r2SCAN predicts that Y2Zr2N3 [C2/m] has a surface energy of the easiest face's energetically favored termination at the upper limit of the N chemical potential of 1.30 J m⁻² and a Φ (lowest-energy face, lowest-energy termination, N-rich limit) of 2.94 eV.

r2SCAN gives Zr2ZnN [Cmcm] a surface energy of the easiest face's energetically favored termination at the upper limit of the N chemical potential of 1.66 J m⁻² and a Φ (lowest-energy face, lowest-energy termination, N-rich limit) of 4.67 eV.